DFT results

Au substituting for Hf in monoclinic hafnium oxide [P2₁/c, monoclinic] (net spin 1 μB at charge -2 and 0 μB at charge -3) was studied in r²SCAN (remark: it has rearranged away from the named sites; the carrier changes its orbital on the way; one vibration describes it poorly; such barriers missed their lab check, and real ones can be far lower), where its classical electron-capture energy barrier from the crossing of the configuration-coordinate curves, initial charge -2 equals 0.03 eV and its nonradiative electron capture barrier in the Marcus approximation, charge state -2 before capture equals 0.00 eV.
An interstitial Fe atom in α-quartz silica [P3₂21, trigonal] (net spin 4 μB at charge 0 and 3 μB at charge -1) was studied in HSE06 (remark: the carrier changes its orbital on the way; one vibration describes it poorly; from an extrapolated curve; such barriers missed their lab check, and real ones can be far lower), where its classical electron-capture energy barrier from the crossing of the configuration-coordinate curves, initial charge 0 equals 0.08 eV.